Calculated properties

a (11$\bar{2}$0)-oriented Ba$_{2}$Zn$_{2}$O$_{2}$SeTe surface (P3m1) (6.3 Å slab) was studied in r2SCAN+D3(BJ)-ATM, where its electron affinity χ equals 1.9 eV. A sheet of SnSSe (P2/m) (2-layer) was studied in r2SCAN+D3(BJ), where its VBM depth below vacuum equals 6.4 eV. Within DFT (r2SCAN), BaRh$_{4}$O$_{8}$ (R3m) is found to have a cell parameter a of 6.126 Å and a cell length c of 36.60 Å. Within HSE12s, a (110)-oriented pyrite-type PbO$_{2}$ surface (3.8 Å slab) is found to have an electron affinity χ of 6.5 eV. YMn3Ga4O12 (#204) was studied in hybrid DFT (HSE06) (remark: not the ground state), where its bulk modulus equals 221 GPa. Mg4Ag2InGaS8 (Amm2) was studied in hybrid DFT (HSE06), where its mean atomic volume equals 23 Å3/atom. Cu$_{2}$ZnGeTeSe$_{3}$ (Cm) was studied in AM05 (remark: doubtful: it includes the strain energy of another functional's geometry), where its ΔH$_{mix}$ relative to Cu$_{2}$ZnGeTe$_{4}$ (I$\bar{4}$2m) and Cu$_{2}$ZnGeSe$_{4}$ (I$\bar{4}$2m) equals 9.118 meV/atom. corundum-type In$_{2}$O$_{3}$ (R$\bar{3}$c) was studied in TM (remark: doubtful: it includes the strain energy of another functional's geometry), where its E$_{form}$ equals -1.7 eV atom⁻¹. Experimentally, it has a formation enthalpy of -925.92 kJ/mol (α, 298 K). Within PET-OMat-S (machine-learned potential), Ca2SiSe4 (Cmmm) is found to have a shear modulus (VRH average) of 23.79 GPa, a VRH Young's modulus of 59.30 GPa, a Hill-averaged Poisson ratio of 0.246, a longitudinal sound speed in the polycrystalline material of 4.416 km/s, a transverse wave speed c$_{T}$ in a polycrystalline solid of 2.562 km/s and a Debye temperature from elastic wave velocities of 279.5 K. a (110)-oriented HfNiGe surface (F$\bar{4}$3m) (8.2 Å slab) was studied in DFT-PBEsol, where its VBM depth below vacuum equals 4.1 eV. Within DFT-PBEsol, Cs3K3Te2SSe3 (R3) is found to have an E$_{form}$ of -0.9 eV atom⁻¹. Within LAK, a neutral K-on-Ag antisite in Rb2KAg3Sb2 (R-3m) (32-atom cell, from the pure elements) (remark: doubtful: it includes the strain energy of another functional's geometry) is found to have a formation energy E$_{f}$ of 0.8 eV. Within DFT (r2SCAN), a neutral S vacancy in Li3TaSSe3 (R3m) (32-atom cell) is found to have a mean radial shift ⟨Δr⟩ of the defect's first neighbours (negative if inward) of -0.041 Å and a largest displacement magnitude among host-lattice atoms of 0.272 Å. Within hybrid DFT (HSE06), gallium-site zinc (Zn$_{\mathrm{Ga}}$) in Zr$_{5}$Co$_{2}$Ga (I4/mcm) (site fraction 1/4) is found to have a D(E) averaged from about 0.4 eV below to about 0.4 eV above E$_{F}$ of 0.678 states/eV per atom. NiAuBi$_{3}$ (P2$_{1}$/m) was studied in MACE-MPA-0 (machine-learned potential), where its bulk modulus equals 47 GPa. Within MGGAC, phosphorus-site germanium (Ge$_{\mathrm{P}}$) (site 4 of 8) in ordered Ga$_{0.625}$Al$_{0.375}$P (Cm) (site fraction 1/16) (remark: doubtful: the moment doesn't fit the electron count, so bands are partly filled on this k-mesh) is found to have a total spin moment per cell of 0.795 Bohr magnetons and a maximum site-projected spin moment of 0.191 Bohr magnetons. NaRuF6 (#5) was studied in DFT-PBEsol, where its maximum site-projected spin moment equals 2.087 Bohr magnetons. Within r2SCAN+D3(BJ), Sr$_{2}$TiO$_{3}$F$_{2}$ (P4/nmm) is found to have a hole effective mass (harmonic mean over directions) of 1.466 mₑ. Within r2SCAN+rVV10, a neutral iron vacancy defect (Vac$_{\mathrm{Fe}}$) in CoFe (P$\bar{6}$m2) (36-atom supercell, Co-rich conditions) (remark: doubtful: it includes the strain energy of another functional's geometry) is found to have a formation energy E$_{f}$ of 1.5 eV. FeCoPtNi (R3m) was studied in EAM (force field), where its mean atomic volume equals 12 Å3/atom. Within r2SCAN+SOC, La$_{3}$Pt$_{2}$Si$_{4}$ (C2/m) is found to have a D(E) averaged from about 0.4 eV below to about 0.4 eV above E$_{F}$ of 0.533 states/eV per atom. a (110)-oriented YAlC surface (Cmcm) (16.2 Å slab) was studied in vdW-DF-cx (remark: doubtful: it includes the strain energy of another functional's geometry), where its surface energy per unit area equals 2.3 J m⁻². a (010)-oriented Sc$_{3}$P$_{2}$ surface (Pnma) (3.7 Å slab) was studied in WC (remark: doubtful: it includes the strain energy of another functional's geometry), where its surface energy per unit area equals 1.8 J m⁻². Within GAM, a (010)-oriented Pb$_{3}$S$_{2}$Se surface (C2/c) (19.0 Å slab) is found to have a VBM depth below vacuum of 4.3 eV.